formula & symmetry & system & method & remark & surface energy [J/m2] & expt. \\
\hline
Cs$_{16}$BrF$_{15}$ & Fm$\bar{3}$m & (111) surface & r²SCAN & - & 0.12 & - \\
ZnSiSb2 & I-42d & (101) surface & r²SCAN & may be polar & 0.73 & - \\
hydrated lime-II & - & (110) surface & r²SCAN & - & 0.45 & Ca(OH)2 (P-3m1): mean surface energy = 1.18 J/m² (296 K, total surface energy (enthalpy), heat of solution) \\
Ca$_2$V$_3$O$_8$ & C2/m & (111) surface & r2SCAN+rVV10 & - & 1.01 & - \\
Th$_5$CSb$_3$ & P6$_3$/mcm & (11$\bar{2}$2) surface & r²SCAN & - & 1.09 & - \\
antimony thiophosphate & P$\bar{1}$ & (010) surface & r2SCAN+rVV10 & - & 0.13 & - \\
Ag$_{16}$InB$_{15}$Se$_{32}$ & I$\bar{4}$ & (110) surface & r²SCAN & - & 0.18 & - \\
Mn$_2$Sc$_2$O$_7$ & Fd$\bar{3}$m & (331) surface & r²SCAN & may be polar & 1.62 & - \\
BiInTe & P-3m1 & (10-13) surface & r2SCAN+rVV10 & perhaps lowered by a distortion & 0.48 & - \\
MnIr$_4$Ga$_3$ & Pmmm & (010) surface & r²SCAN & - & 1.75 & - \\
ZnInGaSe$_4$ & I$\bar{4}$ & (102) surface & r2SCAN+rVV10 & - & 0.65 & - \\
CuHgTe2 & I-42d & (001) surface & r2SCAN+rVV10 & - & 0.47 & - \\
SrMo3Te3 & P63/m & (10-10) surface & r2SCAN+rVV10 & - & 0.47 & - \\
Ag$_2$HgSiSe$_3$S & Cm & (010) surface & r2SCAN+rVV10 & - & 0.47 & - \\
Sr$_2$VCl$_6$ & P2$_1$/c & (100) surface & r²SCAN & - & 0.29 & - \\
KSmSe$_2$ & R$\bar{3}$m & (10$\bar{1}$7) surface & r2SCAN+rVV10 & - & 0.55 & - \\
La$_7$YCu$_{16}$O$_{32}$ & C2 & (40$\bar{1}$) surface & r²SCAN & may be polar & 1.31 & - \\
Pd$_{13}$S$_2$ & P$\bar{1}$ & (010) surface & RPBE & - & 0.81 & - \\
Ca$_3$CoC$_4$ & C2/m & (001) surface, ISPIN = 1 & r²SCAN & - & 0.83 & - \\
Ca2Co3O8 & C2/m & (110) surface & r²SCAN & - & 0.93 & - \\
Gd2GeB2O8 & Pbcn & (210) surface & r²SCAN & - & 1.29 & - \\
TbIrGa$_3$ & Pm$\bar{3}$m & (210) surface & r²SCAN & - & 1.40 & - \\
antiperovskite Sc$_3$AlC & Pm$\bar{3}$m & (100) surface & r2SCAN+rVV10 & - & 1.72 & - \\
Aurivillius-phase strontium bismuth niobate & Cmc2$_1$ & (511) surface & r²SCAN & - & 0.92 & - \\